{"formula": "Ru(0001) with 1.0 F per nm² on its terrace", "case": "etch step *RuO2F + *F → RuO2F2(g) (the Ru is an adatom, and takes F from the terrace), 1.01 nm² cell", "xc": "RPBE//r2SCAN+rVV10", "remark": "not checked against measurements; a higher saddle may lie on the way; a structure isn't fully relaxed; its electronic state is in doubt", "reverse barrier (from the adsorbed products) [eV]": 0.07}
{"formula": "SiO2(0001) (α-quartz, 9.7 geminal SiOH/nm²)", "case": "etch step (*O)2SiF(OH) + HF(g) + NH3(g) → (*O)2SiF2 + H2O(g) + NH3(g) (HF replacing OH, with NH3 as the proton's relay), simulation box with 1.44 nm² in-plane area", "xc": "RPBE//r2SCAN+rVV10", "remark": "r2SCAN+rVV10 missed its lab check on barriers; a higher saddle may lie on the way; the saddle covers only a later part of the step; the saddle covers only part of the step; the saddle may be that of another motion", "reverse barrier (from an intermediate) [eV]": 0.25}